First-principles data

1. monoclinic GaInAl4P4As2 (space group Cm): DFT (PBEsol) mean electron mass 0.33 m_e
2. PbBeZn2Se4 (space group P3m1): SCAN mean electron mass 1.14 m_e
3. orthorhombic MnMg3O4 (space group Cmmm): r2SCAN meta-GGA mean electron mass 0.35 m_e
4. Mg2CdAs2O8 (space group P-1), on the lattice of Mg2CuAs2O8: AM05 (remark: doubtful) mean electron mass 0.38 m_e
5. orthorhombic Mg5TeSe4 (space group Immm): MS2 (remark: doubtful) mean electron mass 0.29 m_e
6. rhombohedral Zn5Mg2S5Se2 (space group R3m): SG4 mean electron mass 0.16 m_e
7. monoclinic ZrCdSi2O7 (space group C2): r2SCAN meta-GGA mean electron mass 0.56 m_e
8. trigonal Zn2BeSe2Te (space group P3m1), +2.25% biaxial strain in (10-10), no Poisson relaxation: GLLB-SC mean electron mass 0.14 m_e
9. monoclinic ScYLi2Se4 (space group P2/m): DFT-LDA (remark: doubtful) mean electron mass 0.45 m_e
10. GeSe2 (space group I-42d), +2.4% biaxial strain in the (001) plane, other dimensions held: TASK mean electron mass 0.96 m_e
11. trigonal SnSb4Se7 (space group P-3m1): BEEF-vdW mean electron mass 0.18 m_e
12. tetragonal RbClF (space group I4/mmm): DFT (PBEsol) mean electron mass 1.46 m_e